First-principles data

Formula; Symmetry; System; Functional; Remark; Result
AlN(10-10), with one NH2 on each top Al and one H on each top N; -; band of the Al-N stretch of NH2 bonded to Al and Hf (one mode per cell) at the reacting site after the step N-H* + Hf(NEtMe)4 → N-Hf(NEtMe)3* + HNEtMe, 0.9 nm² cell; PBEsol; the product may have lower forms; average bond length for the stretching mode 1.886 Å
gaseous TiOF2; -; name: difluorooxotitanium; ωB97X-D3(BJ); -; "harmonic vibrational wavenumber (mode 1 of 6, in increasing order) 57 cm^-1; harmonic vibrational wavenumber (mode 2 of 6, in increasing order) 202 cm^-1; harmonic vibrational wavenumber (mode 3 of 6, in increasing order) 278 cm^-1; harmonic vibrational wavenumber (mode 4 of 6, in increasing order) 673 cm^-1; harmonic vibrational wavenumber (mode 5 of 6, in increasing order) 785 cm^-1; harmonic vibrational wavenumber (mode 6 of 6, in increasing order) 1129 cm^-1"
perovskite SrTiO3 with 2 Ta for Ti and 1 Sr vacancy in 4 formula units; -; lowest arrangement found, stress-free, space group C2, pseudocubic axes a ≤ b ≤ c; PBEsol; "not checked against measurements; the cell is polar, so this may be a frozen ferroelectric's response; omits the quantum motion that keeps real SrTiO3 non-polar; includes local shifts around the defects"; ionic polarization calculated from formal charges 5.8 μC/cm²
tetragonal (P42/nmc) ZrO2 with Gd on 6.25% of the cation sites and compensating vacancies on 1.56% of the O sites; -; clamped to the polar phase's (001) plane at -1% biaxial strain, in its own lowest orientation, one quasi-random Zr30Gd2O63 cell; r2SCAN+rVV10; -; "average Born effective charge of Gd 4.07 e; average Born effective charge of Zr 5.42 e; average Born effective charge of O -2.71 e"
ZnInGaO4; R3m; vacancy on Zn's site, ordered model, charge -2, no free-carrier scattering, 1e20 defects/cm³, 300 K, relaxation-time approximation; r2SCAN + T-matrix and Boltzmann transport; "this method missed its lab check on dopants that give free carriers; the defect's scattering is probably a little low; the real, disordered material conducts heat much less well; a lower structure may have been missed; this charge state may not be the stable one"; "phonon frequency f_50 at 50% of the accumulated κph 1.3 THz; MFP below which phonons contribute 50% of the lattice thermal conductivity 250 nm"
diamond cubic Si; Fd-3m; aluminum–copper complex (Al_Si–Cu_i), charge 0, atom: Si with 3 Si at 2.35 to 2.37 Å, 1 Al at 2.47 Å and 1 Cu at 2.66 Å, 2.5 Å from the defect; r2SCAN ΔSCF; "such values missed their lab check; one k-point can split like atoms by about 0.3 eV; the frozen core may make Si's shifts 10 to 20% too large"; "Si 2p BE shift vs. pristine crystal -0.32 eV; initial-state term of ΔEB(Si 2p) (defective minus perfect crystal) -0.27 eV; ΔEB(Si 2p) due to final-state effects (vs. the pristine host) -0.05 eV"
adsorbate-free Ru(0001); -; "Cl atom (in AlCl2; bonded to Al, and to Ru of the surface) of reacted AlCl3 (split into AlCl2 (on Ru) and Cl (on Ru)), surface coverage 0.99 nm⁻²"; PBEsol ΔSCF on r2SCAN+rVV10 geometries; "its lab check passed, but had no case like this; other products may be lower"; binding energy of the Cl 2p3/2 photoemission line (zero at the Fermi level, calibrated using one measured line) 198.56 eV
amorphous In-Zn oxide (In:Zn = 2:1); -; "Zn atom (neighbours O at 1.91, 1.94, 1.99 and 2.12 Å; nearest metal Zn at 3.03 Å), defect-free, quenched sample 1"; r2SCAN ΔSCF; "not checked against measurements; a learned potential made the glass"; Zn 2p XPS binding energy shift vs. the mean over Zn atoms in the defect-free film -0.09 eV